AlAs (F-43m), in compression along [110], other stresses relaxed
functional: DFT-r2SCAN
remark: past the first instability in r2SCAN
dilatation ΔV/V0 at an applied compressive strain of 14%: -8.7 %
dilatation ΔV/V0 at an applied compressive strain of 16%: -10.2 %
dilatation ΔV/V0 at an applied compressive strain of 18%: -11.4 %
dilatation ΔV/V0 at an applied compressive strain of 19%: -11.7 %
dilatation ΔV/V0 at an applied compressive strain of 20%: -12.0 %

Mo (Im-3m), ordered substitutional alloy with Fe occupying 1/16 of the Mo sites, neutral Mo15Fe cell of symmetry Pm-3m, in tension along [100], other stresses relaxed
functional: DFT-r2SCAN
relative change in volume ΔV/V0 under 1% tensile strain: 0.5 %
relative change in volume ΔV/V0 under 2.5% tensile strain: 1.2 %
relative change in volume ΔV/V0 under 5% tensile strain: 2.4 %
relative change in volume ΔV/V0 under 7.5% tensile strain: 3.4 %
relative change in volume ΔV/V0 under 10% tensile strain: 4.3 %
relative change in volume ΔV/V0 under 11.2% tensile strain: 4.6 %

RuSi (Pm-3m), in shear on (123) along [11-1], other stresses relaxed
functional: DFT-r2SCAN
volumetric strain at a shear strain of 1.4%: 0.0 %
volumetric strain at a shear strain of 3.5%: 0.1 %
volumetric strain at a shear strain of 7%: 0.5 %
volumetric strain at a shear strain of 10.5%: 1.0 %

LiTaO3 (R3c), LiNbO3-type structure, in biaxial tension in (0001), equal strains in the plane, free along its normal
functional: DFT-r2SCAN
volume strain εV at 0.8% in-plane biaxial strain: 1.1 %
volume strain εV at 2% in-plane biaxial strain: 2.9 %
volume strain εV at 4% in-plane biaxial strain: 5.9 %
volume strain εV at 6% in-plane biaxial strain: 9.2 %

NiAl3 (Pnma), cementite-type structure, axes c < a < b, in shear on (110) along [001], other stresses relaxed
functional: DFT-r2SCAN
volumetric strain at a shear strain of 13.1%: 0.7 %

CoAl (Pm-3m), in tension along [110], other stresses relaxed
functional: DFT-r2SCAN
remark: run without spin, though a magnetic state lies lower at the highest stress
relative change in volume ΔV/V0 under 1% tensile strain: 0.6 %
relative change in volume ΔV/V0 under 2.5% tensile strain: 1.6 %
relative change in volume ΔV/V0 under 5% tensile strain: 3.3 %
relative change in volume ΔV/V0 under 7.5% tensile strain: 5.1 %
relative change in volume ΔV/V0 under 10% tensile strain: 6.9 %

TaAl3 (I4/mmm), D022 structure, in uniaxial strain normal to (100), lateral lattice held
functional: DFT-r2SCAN
remark: past the first instability in r2SCAN
relative change in volume ΔV/V0 under 18% tensile strain: 18.0 %
relative change in volume ΔV/V0 under 21% tensile strain: 21.0 %
relative change in volume ΔV/V0 under 24% tensile strain: 24.0 %
relative change in volume ΔV/V0 under 27% tensile strain: 27.0 %
relative change in volume ΔV/V0 under 30% tensile strain: 30.0 %

Al3Sc (Pm-3m), L12 structure, in tension along [210], other stresses relaxed
functional: DFT-r2SCAN
relative change in volume ΔV/V0 under 1% tensile strain: 0.7 %
relative change in volume ΔV/V0 under 2.5% tensile strain: 1.7 %
relative change in volume ΔV/V0 under 5% tensile strain: 3.3 %
relative change in volume ΔV/V0 under 7.5% tensile strain: 4.6 %
relative change in volume ΔV/V0 under 10% tensile strain: 5.9 %
relative change in volume ΔV/V0 under 12.5% tensile strain: 7.2 %

GaAs (F-43m), ordered alloy with N on 1 of 8 As sites, neutral Ga8As7N cell of symmetry F-43m, in tension along [111], other stresses relaxed
functional: DFT-r2SCAN
remark: the structure may change to another form before the highest stress
relative change in volume ΔV/V0 under 20.3% tensile strain: 17.0 %
relative change in volume ΔV/V0 under 21.6% tensile strain: 18.3 %

VN (Fm-3m), in tension along [110], other stresses relaxed
functional: DFT-r2SCAN
remark: in r2SCAN the structure is unstable, or nearly so, even before it's strained
relative change in volume ΔV/V0 under 15% tensile strain: 4.3 %
relative change in volume ΔV/V0 under 17.5% tensile strain: 5.6 %
relative change in volume ΔV/V0 under 20% tensile strain: 6.9 %
relative change in volume ΔV/V0 under 22.5% tensile strain: 8.3 %
relative change in volume ΔV/V0 under 25% tensile strain: 9.8 %
relative change in volume ΔV/V0 under 27.5% tensile strain: 11.5 %

SiC (F-43m), in uniaxial strain normal to (100), lateral lattice held
functional: DFT-r2SCAN
remark: past the first instability in r2SCAN
relative change in volume ΔV/V0 under 33% tensile strain: 33.0 %
relative change in volume ΔV/V0 under 36% tensile strain: 36.0 %
relative change in volume ΔV/V0 under 39% tensile strain: 39.0 %
relative change in volume ΔV/V0 under 42% tensile strain: 42.0 %

Ge (Fd-3m), ordered alloy with In on 1 of 16 Ge sites, neutral Ge15In cell of symmetry F-43m, in tension along [111], other stresses relaxed
functional: DFT-r2SCAN
relative change in volume ΔV/V0 under 1% tensile strain: 0.5 %
relative change in volume ΔV/V0 under 2.5% tensile strain: 1.4 %
relative change in volume ΔV/V0 under 5% tensile strain: 3.0 %
relative change in volume ΔV/V0 under 7.5% tensile strain: 4.8 %
relative change in volume ΔV/V0 under 10% tensile strain: 6.7 %
relative change in volume ΔV/V0 under 12.5% tensile strain: 8.6 %

RhAl (Pm-3m), in shear on (110) along [001], other stresses relaxed
functional: DFT-r2SCAN
volumetric strain at a shear strain of 1.4%: 0.0 %
volumetric strain at a shear strain of 3.5%: 0.1 %
volumetric strain at a shear strain of 7%: 0.4 %
volumetric strain at a shear strain of 10.5%: 0.8 %
volumetric strain at a shear strain of 14%: 1.4 %
volumetric strain at a shear strain of 17.5%: 2.1 %

Cu (Fm-3m), ordered substitutional alloy with Au occupying 1/16 of the Cu sites, neutral Cu15Au cell of symmetry Im-3m, in tension along [110], other stresses relaxed
functional: DFT-r2SCAN
relative change in volume ΔV/V0 under 10% tensile strain: 1.4 %

TaN (P-6m2), WC-type structure, in shear on (11-20) along [0001], other stresses relaxed
functional: DFT-r2SCAN
volumetric strain at a shear strain of 1.4%: 0.0 %
volumetric strain at a shear strain of 3.5%: 0.1 %
volumetric strain at a shear strain of 7%: 0.5 %
volumetric strain at a shear strain of 10.5%: 1.0 %
volumetric strain at a shear strain of 14%: 1.8 %

NiGe (Pnma), MnP-type structure, axes b < a < c, in tension along [100], other stresses relaxed
functional: DFT-r2SCAN
relative change in volume ΔV/V0 under 1% tensile strain: 0.2 %
relative change in volume ΔV/V0 under 2.5% tensile strain: 0.5 %
relative change in volume ΔV/V0 under 5% tensile strain: 0.9 %
relative change in volume ΔV/V0 under 7.5% tensile strain: 1.2 %
relative change in volume ΔV/V0 under 10% tensile strain: 1.3 %
relative change in volume ΔV/V0 under 12.5% tensile strain: 1.5 %

TiAl (P4/mmm), L10 structure, in biaxial tension in (110), equal strains in the plane, free along its normal
functional: DFT-r2SCAN
volume strain εV at 0.8% in-plane biaxial strain: 1.1 %
volume strain εV at 2% in-plane biaxial strain: 2.7 %
volume strain εV at 4% in-plane biaxial strain: 5.6 %

ZrN (Fm-3m), under a constant hydrostatic pressure of 4 GPa, in tension along [111], other stresses relaxed, stress and strain counted from the hydrostatic state
functional: DFT-r2SCAN
relative change in volume ΔV/V0 under 15% tensile strain: 7.4 %
relative change in volume ΔV/V0 under 17.5% tensile strain: 9.1 %
relative change in volume ΔV/V0 under 20% tensile strain: 10.8 %

HfSi2 (Cmcm), C49 structure, axes c < a < b, in tension along [001], other stresses relaxed
functional: DFT-r2SCAN
remark: past the first instability in r2SCAN
relative change in volume ΔV/V0 under 26.2% tensile strain: 12.7 %

GeTe (R3m), polar rhombohedral structure, in uniaxial strain normal to (10-10), lateral lattice held
functional: DFT-r2SCAN
relative change in volume ΔV/V0 under 1.2% tensile strain: 1.2 %
relative change in volume ΔV/V0 under 2.1% tensile strain: 2.1 %
relative change in volume ΔV/V0 under 2.6% tensile strain: 2.6 %
relative change in volume ΔV/V0 under 3% tensile strain: 3.0 %
relative change in volume ΔV/V0 under 3.4% tensile strain: 3.4 %
relative change in volume ΔV/V0 under 3.8% tensile strain: 3.8 %

W (Im-3m), ordered alloy with Se on 1 of 16 W sites, neutral W15Se cell of symmetry Pm-3m, in tension along [100], other stresses relaxed
functional: DFT-r2SCAN
relative change in volume ΔV/V0 under 1% tensile strain: 0.4 %
relative change in volume ΔV/V0 under 2.5% tensile strain: 1.0 %
relative change in volume ΔV/V0 under 5% tensile strain: 1.9 %
relative change in volume ΔV/V0 under 7.5% tensile strain: 2.7 %
relative change in volume ΔV/V0 under 10% tensile strain: 3.5 %
relative change in volume ΔV/V0 under 12.5% tensile strain: 4.0 %

TiB2 (P6/mmm), AlB2-type structure, in shear on (10-10) along [-12-10], other stresses relaxed
functional: DFT-r2SCAN
volumetric strain at a shear strain of 1.4%: 0.0 %
volumetric strain at a shear strain of 3.5%: 0.1 %
volumetric strain at a shear strain of 7%: 0.3 %
volumetric strain at a shear strain of 10.5%: 0.7 %
volumetric strain at a shear strain of 14%: 1.4 %
volumetric strain at a shear strain of 17.5%: 2.2 %

MgF2 (P42/mnm), rutile-type structure, in tension along [001], other stresses relaxed
functional: DFT-r2SCAN
relative change in volume ΔV/V0 under 15% tensile strain: 7.0 %
relative change in volume ΔV/V0 under 17.5% tensile strain: 8.3 %

Co (P63/mmc), in hydrostatic tension
functional: DFT-PBEsol
volumetric strain at 0.8% mean normal strain: 2.4 %
volumetric strain at 2% mean normal strain: 6.1 %
volumetric strain at 4% mean normal strain: 12.5 %
volumetric strain at 6% mean normal strain: 19.1 %

NiAl (Pm-3m), under a constant hydrostatic pressure of 4 GPa, in shear on (110) along [001], other stresses relaxed, stress and strain counted from the hydrostatic state
functional: DFT-r2SCAN
remark: past the first instability in r2SCAN
volumetric strain at a shear strain of 21%: 2.9 %
volumetric strain at a shear strain of 24.5%: 3.8 %
volumetric strain at a shear strain of 28%: 4.7 %
volumetric strain at a shear strain of 31.5%: 5.7 %

MoS2 (P6_3/mmc), 2H polytype, in shear on (10-10) along [-12-10], other stresses relaxed
functional: r2SCAN+rVV10
volumetric strain at a shear strain of 1.4%: 0.0 %
volumetric strain at a shear strain of 3.5%: 0.1 %
volumetric strain at a shear strain of 7%: 0.2 %
volumetric strain at a shear strain of 10.5%: 0.5 %
volumetric strain at a shear strain of 14%: 0.8 %

AlSb (F-43m), in tension along [100], other stresses relaxed
functional: DFT-r2SCAN
relative change in volume ΔV/V0 under 30% tensile strain: 15.8 %
relative change in volume ΔV/V0 under 32.5% tensile strain: 15.8 %
relative change in volume ΔV/V0 under 33.8% tensile strain: 16.2 %
relative change in volume ΔV/V0 under 35% tensile strain: 14.7 %

ZnO (P6_3mc), wurtzite structure, in tension along [2-1-13], other stresses relaxed
functional: DFT-r2SCAN
relative change in volume ΔV/V0 under 20.6% tensile strain: -1.0 %

CaO (Fm-3m), in tension along [110], other stresses relaxed
functional: DFT-r2SCAN
relative change in volume ΔV/V0 under 15% tensile strain: 9.3 %

KTaO3 (Pm-3m), cubic perovskite structure, in tension along [111], other stresses relaxed
functional: DFT-r2SCAN
remark: run without spin, though a magnetic state lies lower at the highest stress; past the first instability in r2SCAN
relative change in volume ΔV/V0 under 1% tensile strain: 0.4 %
relative change in volume ΔV/V0 under 2.5% tensile strain: 1.1 %
relative change in volume ΔV/V0 under 5% tensile strain: 2.2 %
relative change in volume ΔV/V0 under 7.5% tensile strain: 3.3 %
relative change in volume ΔV/V0 under 10% tensile strain: 4.5 %
relative change in volume ΔV/V0 under 12.5% tensile strain: 5.6 %

CoSi2 (Fm-3m), fluorite-type structure, under a constant hydrostatic tension of 2 GPa, in shear on (001) along [110], other stresses relaxed, stress and strain counted from the hydrostatic state
functional: DFT-r2SCAN
volumetric strain at a shear strain of 1.4%: 0.0 %
volumetric strain at a shear strain of 3.5%: 0.0 %
volumetric strain at a shear strain of 7%: 0.1 %
volumetric strain at a shear strain of 10.5%: 0.3 %